Simulation summary

At the r2SCAN+D3(BJ) level, HfSnSe2Te2 [P3m1] shows a density of states N(E) averaged over approximately E_F ± 0.4 eV of 0.191 states/eV per atom.

At the AK13 level, Ag₃InP₂O₈ [C2/m, no. 12] ((001) in-plane biaxial strain of -1.5%) shows a calculated minimum direct energy gap of 2.858 eV.

According to GGA-PBEsol, ordered Hg₀.₂₅Zn₀.₇₅S₀.₇₅Se₀.₂₅ [P3m1, no. 156] (remark: without LO-TO splitting) has a highest Γ-point phonon frequency of 330 cm⁻¹.

According to HSE06+BSE, Rb₂CaSe₂O₈ [R3̄m, no. 166] ((0001) in-plane biaxial strain of -1.5%) has a binding energy of the lowest zero-momentum exciton of 1.739 eV and a RI at 589 nm (incl. excitons) of 1.751.

At the MACE-MPA-0 (machine-learned potential) level, SrCaOsH₆ [F4̄3m, no. 216] (remark: without LO-TO splitting) shows a highest Γ-point phonon frequency of 1865 cm⁻¹.

According to PET-OMat-S (machine-learned potential), CsRbTeSe [P3m1] (remark: without LO-TO splitting) has a highest Γ-point phonon frequency of 211 cm⁻¹.

At the SevenNet-l3i5 (machine-learned potential) level, BTl₃Al₃Sb₇ [R3m, no. 160] shows a C44 of 9.05 GPa, a ν_VRH of 0.394, a longitudinal sound velocity v_l (polycrystalline) of 3.025 km s⁻¹, an isotropic aggregate V_S of 1.267 km s⁻¹ and a Debye temperature (elastic) of 135.2 K.

According to DD-r2SCANH, Li₂LaYS₄ [I4̄m2, no. 119] has a calculated E_g of 3.52 eV.

At the PET-OMat-S (machine-learned potential) level, LiPtPd₂ [P4/mmm, no. 123] shows an atomic volume of 14.5 A^3/atom.

At the TM level, LaBi [P4/mmm, no. 123] (at 1.5 GPa) shows a calculated E_g of 0.00 eV. Experiment gives LaBi (NaCl type, Fm-3m) at ambient pressure a band gap of 0 eV (a metal, no gap).

At the MACE-MPA-0 (machine-learned potential) level, Au7AgCuSn3 [Imm2] shows an E_f of -0.04 eV per atom.

According to GGA-PBEsol, C14 TiCr₂ [P6₃/mmc, no. 194] has a density of states N(E) averaged over approximately E_F ± 0.4 eV of 0.753 states/eV per atom.

At the r²SCAN level, Fe₃Si₂ [R3̄m, no. 166] ((0001) in-plane biaxial strain of -1.5%) (remark: doubtful) shows an E(ε) − E(0) of 8.322 meV per atom and a mean in-plane stress σ_∥ (positive = tensile) of -6.875 GPa.

At the PBEsol+D3(BJ) level, BaSr₃O₃ [Imm2, no. 44] ((001) in-plane biaxial strain of +0.5%) (remark: doubtful: the gap is so narrow that the bands may be inverted) shows a hole effective mass (harmonic mean over directions) of 0.537 m_e.

According to HSE06@PBE, BaAl₂ZrO₆ [P4/mmm, no. 123] (at 20 GPa) has a calculated E_g of 3.66 eV.

At the TASK level, Al₃B₃N₃SbP₂ [P31m, no. 157] ((0001) in-plane biaxial strain of -0.75%) shows an absorption edge at α = 10 μm⁻¹ of 3.268 eV, a reflectance R at λ = 589 nm of 23.31 %, a refractive index at 589 nm of 2.865, an extinction coefficient at 589 nm of 0.078, a refractive index at 193 nm of 2.312 and an extinction coefficient at 193 nm of 1.557.